* Sr5Au4Ge (space group #123): r²SCAN R(450 nm) 24 %, R(550 nm) 47 %, R(633 nm) 60 %, R(650 nm) 63 %
* AgAuSn4 (space group #119): r²SCAN R(450 nm) 84 %, R(550 nm) 85 %, R(633 nm) 85 %, R(650 nm) 85 %
* C10H10AuN2O2S8 (space group P21/c): r2SCAN+rVV10 R(450 nm) 22 %, R(550 nm) 15 %, R(633 nm) 21 %, R(650 nm) 21 %
* TiIrGa5 (space group #123): r²SCAN R(450 nm) 47 %, R(550 nm) 51 %, R(633 nm) 49 %, R(650 nm) 49 %
* Ba4SrAl6 (space group #187): r²SCAN R(450 nm) 46 %, R(550 nm) 49 %, R(633 nm) 51 %, R(650 nm) 51 %
* Sr2Zn4In3Al (space group #115): r²SCAN R(450 nm) 54 %, R(550 nm) 59 %, R(633 nm) 55 %, R(650 nm) 54 %
* SrCu9Ge4 (space group #140): r²SCAN R(450 nm) 54 %, R(550 nm) 66 %, R(633 nm) 65 %, R(650 nm) 64 %
* Sc5HfCu6 (space group Cmmm): r²SCAN R(450 nm) 31 %, R(550 nm) 39 %, R(633 nm) 46 %, R(650 nm) 48 %
* Pd5PtBi2 (space group Pbam): r²SCAN R(450 nm) 63 %, R(550 nm) 65 %, R(633 nm) 67 %, R(650 nm) 66 %
* La6Ag5In (space group #65): r²SCAN R(450 nm) 48 %, R(550 nm) 52 %, R(633 nm) 55 %, R(650 nm) 56 %
* Y4Sb2AsTe (space group #10): r2SCAN+rVV10 R(450 nm) 35 %, R(550 nm) 35 %, R(633 nm) 34 %, R(650 nm) 33 %
* BaZn3 (space group #59): r²SCAN R(450 nm) 46 %, R(550 nm) 51 %, R(633 nm) 60 %, R(650 nm) 61 %
* Ba2AgSb2 (space group C2/m): r2SCAN+rVV10 R(450 nm) 43 %, R(550 nm) 41 %, R(633 nm) 43 %, R(650 nm) 42 %
* VMnAlC (space group #164): r²SCAN R(450 nm) 48 %, R(550 nm) 48 %, R(633 nm) 49 %, R(650 nm) 49 %
* CeCuGe (space group #194): r²SCAN R(450 nm) 39 %, R(550 nm) 45 %, R(633 nm) 51 %, R(650 nm) 51 %
* Pd9Si2Sb (space group #123): r²SCAN R(450 nm) 64 %, R(550 nm) 66 %, R(633 nm) 64 %, R(650 nm) 64 %
* Li5In4 (space group #164): r²SCAN R(450 nm) 61 %, R(550 nm) 57 %, R(633 nm) 54 %, R(650 nm) 53 %
* KNb4O5F (space group #123): r²SCAN R(450 nm) 23 %, R(550 nm) 46 %, R(633 nm) 41 %, R(650 nm) 41 %
* La2PS (space group #166): r2SCAN+rVV10 R(450 nm) 28 %, R(550 nm) 22 %, R(633 nm) 12 %, R(650 nm) 10 %
* Ca2IrAu (space group #123): r²SCAN R(450 nm) 57 %, R(550 nm) 62 %, R(633 nm) 67 %, R(650 nm) 67 %
* LiCa2Rh3 (space group R-3m): r²SCAN R(450 nm) 59 %, R(550 nm) 62 %, R(633 nm) 58 %, R(650 nm) 59 %
* Sc3RuAu2 (space group P4/mmm): r²SCAN R(450 nm) 37 %, R(550 nm) 46 %, R(633 nm) 48 %, R(650 nm) 49 %
* TiMo15 (space group #65): r²SCAN R(450 nm) 59 %, R(550 nm) 60 %, R(633 nm) 61 %, R(650 nm) 61 %
* YAgAs2 (space group #129): r²SCAN R(450 nm) 41 %, R(550 nm) 46 %, R(633 nm) 48 %, R(650 nm) 48 %